Simulation summary

formula & symmetry & theory & remark & result \\
\hline
BaLaAl6 & P4/nmm & r²SCAN & the magnetic order is undecided & largest atomic moment 0.21 μB; magnetisation 0.00 T; size of the spin polarisation at Fermi level 0.0 %; lead of parallel spins over the best other order -2 meV per magnetic atom \\
scandium niobium oxide ScNbO$_{4}$ & C2/m & r²SCAN & - & density 4.08 g/cm³; energy above competing phases 21 meV/atom; cohesive energy 6.98 eV/atom \\